Calculated properties

Compound & Symmetry & System & Functional & Remark & Result \\
\hline
fluorinated α-Al2O3(0001), with 10.2 F per nm² & - & reaction Al* + 3 F* + CH3OH(g) → Al vacancy + AlF2(OCH3)(g) + HF(g) at a top Al atom (originally bonded to 3 F and 3 O), in a rebuilt form of the surface, 1.37 nm² cell & HSE06-D3(BJ)//r2SCAN+rVV10 & r2SCAN+rVV10 missed its lab check on which materials etch; the surface has many rebuilt forms, and lower ones may exist & total reaction energy per atom removed 5.02 eV \\
a shorted capacitor of polar (Pca21) HfO2 (001) between Ti-ended TiN(111) electrodes & - & 8 cation planes thick, rock-salt TiN strained to fit the film, abrupt single-domain model, polarization counted from cubic fluorite, with 1/2 F added for each outermost cation at its top interface, polarized away from the top interface & HSE06 band edges on the r2SCAN+rVV10 line-up & this method missed its lab check & n-type Schottky barrier with polarisation pointing away from the interface 1.74 eV; electron Schottky barrier height with polarization pointing toward the interface 1.68 eV; hole barrier height for polarization directed away from the interface 4.40 eV; hole injection barrier at the electrode to which the polarization points 4.46 eV \\
α-cristobalite SiO2(101) surface with 4.9 single silanol groups per nm² & - & band of the umbrella of CH3 bonded to N (6 modes per cell) at the reacting site before the step O-Mo(NMe2)3* → O-MoH(NMe2)2* + MeN=CH2 (earlier: Mo(NMe2)4 binds at O-H and loses NMe2 as HNMe2), 1.6 nm² cell & rev-vdW-DF2 & not checked against measurements & surface-normal component of the infrared intensity per cell 1.5 km/mol \\
wurtzite AlN & - & beryllium–beryllium complex (BeAl–BeAl), charge -1, spin 1/2, about Cs symmetry, nucleus: N with 1 Be at 1.84 Å and 3 Al at 1.86 Å, 2.75 Å from the atom with the most spin & PBEsol on HSE06 geometries & - & isotropic hyperfine parameter A_iso of ¹⁴N 9.40 MHz; axial part b of the ¹⁴N hyperfine interaction (A∥ = a_iso + 2b) 4.95 MHz; CQ(¹⁴N) 0.75 MHz; N↑ − N↓ in the atom's Voronoi cell 0.098 electrons \\
reaction CH3CH2OH* + F* → CH3CH2O* + HF* on the Pt(111) surface & - & - & harmonic transition-state theory on optB88-vdW//rev-vdW-DF2 & the same calculation in rev-vdW-DF2 missed its lab check on barriers; a lower minimum lies just before the saddle & base-10 logarithm of the per-site forward rate constant in s⁻¹ at 200 °C and unit coverages 13.0; base-10 logarithm of the per-site forward rate constant in s⁻¹ at 300 °C and unit coverages 13.1; base-10 logarithm of the per-site forward rate constant in s⁻¹ at 400 °C and unit coverages 13.1 \\
amorphous In-Ga-Zn oxide (In:Ga:Zn = 3:1:2) & - & Ga atom (bonded to 4 O; 3.17 Å from the defect) at interstitial H (charge -1; as a hydroxyl; nearest metals Zn at 2.4 Å, Zn at 2.5 Å, Ga at 2.9 Å, Ga at 3.2 Å and In at 3.3 Å) & HSE06 on r2SCAN geometries & such values missed their lab check; a learned potential made the glass; it may ionize in a larger cell; metals trap two of the electrons, and in HSE06 such forms are almost never as stable as charge +1; includes a lasting rearrangement of the glass & C_Q(⁷¹Ga) 20.8 MHz \\
Ru(acac)3 adsorbed on Ru(0001) precovered with 5.7 CO per nm² & - & 1.59 nm² cell, acac: acetylacetonate & optB88-vdW//rev-vdW-DF2 & the same calculation in rev-vdW-DF2 missed its lab check on clean surfaces & E_ads (negative if bound) -2.99 eV; change in adsorption energy relative to the clean surface (positive = weaker binding) 0.09 eV \\
CuAl2 intermetallic & No. 140 & bismuth substitutional on copper (BiCu) & RPBE on r2SCAN geometries & not checked against measurements & Bi impurity formation energy, referenced to bulk Bi and bulk Cu 3.05 eV \\